Calculated properties

| formula | symmetry | system | theory | remark | result |
|---|---|---|---|---|---|
| GaAs | F-43m | Zn on Ga's site at the As core of the 90° Shockley partial, Burgers vector 1/6⟨112⟩, line along ⟨110⟩, glide plane (111), core structure: glide set, with the double-period reconstruction, one defect per 16.0 Å of line | HSE06 on r2SCAN geometries | not checked against measurements | most stable charge state (at the core, Fermi level at mid-gap) -1 e; most stable charge state (in the bulk, Fermi level at mid-gap) -1 e |
| additional Sn atom in organosilicate glass (SiCOH) with a 25% fraction of CH2 bridging groups | - | Fermi energy at midgap | r2SCAN | not checked against measurements; the glass is a bond-switching model; no lower charge was tried | most stable charge state 0.00 e |
| Co interstitial in a-InGaZnO4 | - | Fermi energy at midgap | r2SCAN | not checked against measurements; a learned potential made the glass | most stable charge state 2 e |
| Na interstitial in a-Ga2O3 | - | Fermi energy at midgap | r2SCAN | not checked against measurements; a learned potential made the glass | most stable charge state 1 e |
| Al interstitial in a-Si2N2O | - | Fermi energy at midgap | r2SCAN+rVV10 on r2SCAN geometries | not checked against measurements; a learned potential made the glass; the guest binds to a flaw of the glass in some cells | most stable charge state 1 e |
| Cu interstitial in a-Si4O5N2 | - | Fermi energy at midgap | r2SCAN | not checked against measurements; a learned potential made the glass | most stable charge state 1 e |
| one Mg interstitial in porous carbon-doped oxide (SiCOH) with a methyl-to-Si ratio of 2/3 | - | Fermi energy at midgap | DD-PBE0 on r2SCAN geometries | not checked against measurements; the glass is a bond-switching model | most stable charge state 2 e |
| Na interstitial in a-In2O3 | - | Fermi energy at midgap | r2SCAN | not checked against measurements; a learned potential made the glass | most stable charge state 1 e |
| Na dissolved interstitially in low-k organosilicate glass (SiCOH) with two CH3 groups for every three Si | - | Fermi energy at midgap | r2SCAN+rVV10 on r2SCAN geometries | not checked against measurements; the glass is a bond-switching model | most stable charge state 1 e |
| Ca interstitial in a-Ta2O5 | - | Fermi energy at midgap | r2SCAN | not checked against measurements; a learned potential made the glass | most stable charge state 2 e |
| one Cu interstitial in porous carbon-doped oxide (SiCOH) with a methyl-to-Si ratio of 2/3 | - | Fermi energy at midgap | HSE06 on r2SCAN geometries | not checked against measurements; the glass is a bond-switching model | most stable charge state 1 e |
| an extra Li atom in amorphous CaMgSi2O6 | - | Fermi level at mid-gap | DD-PBE0 on r2SCAN geometries | not checked against measurements; a learned potential made the glass | most stable charge state 1 e |
| additional Ca atom in organosilicate glass (SiCOH) with a 25% fraction of CH2 bridging groups | - | Fermi energy at midgap | r2SCAN+rVV10 on r2SCAN geometries | not checked against measurements; the glass is a bond-switching model | most stable charge state 2 e |
| an extra Mo atom in amorphous SiOₓ with x = 1.5 | - | Fermi level at mid-gap | HSE06 on r2SCAN geometries | not checked against measurements; the glass is a bond-switching model; no lower charge was tried | most stable charge state 0.00 e |
| an extra Ir atom in amorphous HfSiO4 | - | Fermi level at mid-gap | r2SCAN | not checked against measurements; a learned potential made the glass | most stable charge state 1 e |
| hexagonal silicon carbide (SiC) | P63mc | Ga substituting for Si at the 30° Si-core basal Shockley partial, 4H polytype, Burgers vector 1/3⟨1-100⟩, line along ⟨11-20⟩, glide plane (0001), core structure: glide set, with its core atoms paired along the line, one defect per 12.3 Å of line | HSE06 on r2SCAN geometries | not checked against measurements | most stable charge state (at the core, Fermi level at mid-gap) -1 e; most stable charge state (in the bulk, Fermi level at mid-gap) -1 e; transition level above the bulk valence band (+1/-1, at the core) 1.48 eV; transition level above the bulk valence band (0/-1, in the bulk) 0.17 eV |
| an extra Cu atom in amorphous SiOₓ with x = 1.75 | - | Fermi level at mid-gap | HSE06 on r2SCAN geometries | not checked against measurements; the glass is a bond-switching model | most stable charge state 1 e |
| cubic silicon (Si) | Fd-3m | O_i at the interstitial-type Frank partial, Burgers vector 1/3⟨111⟩, line along ⟨110⟩, fault plane (111), core structure: 5/7 ring, with every atom fourfold, one defect per 15.4 Å of line | HSE06 on r2SCAN geometries | not checked against measurements | most stable charge state (at the core, Fermi level at mid-gap) 0.00 e; most stable charge state (in the bulk, Fermi level at mid-gap) 0.00 e |
| extra Ba atom in OSG (SiCOH) with a methyl group on every Si | - | Fermi energy at midgap | r2SCAN | not checked against measurements; the glass is a bond-switching model | most stable charge state 2 e |
| Al interstitial in a-Ta2O5 | - | Fermi energy at midgap | r2SCAN | not checked against measurements; a learned potential made the glass | most stable charge state 3 e |
| an extra Na atom in hydrogenated amorphous silicon carbonitride (SiCN:H) with 39% H | - | Fermi level at mid-gap | DD-PBE0 on r2SCAN geometries | not checked against measurements; the glass is a bond-switching model | most stable charge state 1 e |
| Zn interstitial in a-InGaZnO4 | - | Fermi energy at midgap | DD-PBE0 on r2SCAN geometries | not checked against measurements; a learned potential made the glass | most stable charge state 2 e |
| K interstitial in a-Ta2O5 | - | Fermi energy at midgap | DD-PBE0 on r2SCAN geometries | not checked against measurements; a learned potential made the glass | most stable charge state 1 e |
| Ca interstitial in a-InGaZnO4 | - | Fermi energy at midgap | r2SCAN+rVV10 on r2SCAN geometries | not checked against measurements; a learned potential made the glass | most stable charge state 2 e |
| an extra Ga atom in organosilicate glass (SiCOH) with two methyl groups to three Si | - | Fermi level at mid-gap | r2SCAN | not checked against measurements; the glass is a bond-switching model | most stable charge state 1 e |
| an extra Ca atom in amorphous SiO2 of ordinary density, built by bond switching | - | Fermi level at mid-gap | r2SCAN | not checked against measurements; the glass is a bond-switching model | most stable charge state 2 e |
| an extra In atom in amorphous Si3N4 | - | Fermi level at mid-gap | DD-PBE0 on r2SCAN geometries | not checked against measurements; a learned potential made the glass; the guest binds to a flaw of the glass in some cells | most stable charge state 1 e |
| one extra Li atom in 7% F fluorosilicate glass (SiOF) | - | Fermi energy at midgap | r2SCAN+rVV10 on r2SCAN geometries | not checked against measurements; the glass is a bond-switching model | most stable charge state 1 e |
| an extra Na atom in amorphous silicon oxycarbide with 9% C and no H | - | Fermi level at mid-gap | r2SCAN+rVV10 on r2SCAN geometries | not checked against measurements; the glass is a bond-switching model | most stable charge state 1 e |
| an extra Cu atom in amorphous SiOCN with 11% H | - | Fermi level at mid-gap | r2SCAN | not checked against measurements; the glass is a bond-switching model | most stable charge state 0.00 e |
| a-SiOₓ with x = 1.5 and one extra Li atom | - | Fermi energy at midgap | PBEsol on r2SCAN geometries | not checked against measurements; the glass is a bond-switching model | most stable charge state 1 e |
| Al interstitial in a-La2O3 | - | Fermi energy at midgap | DD-PBE0 on r2SCAN geometries | not checked against measurements; a learned potential made the glass | most stable charge state 3 e |